DFT results

SrC4H4O6·H2O in P21
functional: hybrid DFT (HSE06)
calculated band gap: 6.52 eV

Mg8Pd in I4/mmm
functional: DFT (r2SCAN)
calculated band gap: 0.00 eV

orthorhombic Al2O4Sn in Ama2
functional: r2SCAN+rVV10
calculated band gap: 3.96 eV

AgFeF5 in C2/c
functional: hybrid DFT (HSE06)
calculated band gap: 2.94 eV

Li2CdGeS4 in Pmn21
functional: hybrid DFT (HSE06)
calculated band gap: 3.50 eV
expt.: band gap = 3.1 eV

alpha-zirconium monosilicide in Pnma
functional: DFT (r2SCAN)
calculated band gap: 0.00 eV
expt.: band gap = 0 eV (B27, metallic, no gap)

monoclinic F8PbY2 in C2/m
functional: hybrid DFT (HSE06)
calculated band gap: 7.32 eV

orthorhombic yttrium(III) selenide in Fddd
functional: hybrid DFT (HSE06)
calculated band gap: 2.07 eV

rhombohedral AlSiTe in R-3m
functional: hybrid DFT (HSE06)
calculated band gap: 1.66 eV

monoclinic Ag2Ga2SSe3 in C2
functional: hybrid DFT (HSE06)
calculated band gap: 1.65 eV

monoclinic C6H8O2N3Cl in P21/c
functional: r2SCAN+D4
calculated band gap: 2.63 eV

trigonal Al2Mg2S3Te2 in P-3m1
functional: hybrid DFT (HSE06)
calculated band gap: 2.97 eV

monoclinic AlN3SiSr in P21
functional: hybrid DFT (HSE06)
calculated band gap: 4.61 eV

monoclinic AgGaMo2O8 in C2/c
functional: hybrid DFT (HSE06)
calculated band gap: 2.47 eV

orthorhombic KO6SbTe in Imma
functional: hybrid DFT (HSE06)
calculated band gap: 2.90 eV

tetragonal AsBeNaO4 in I-4
functional: hybrid DFT (HSE06)
calculated band gap: 6.52 eV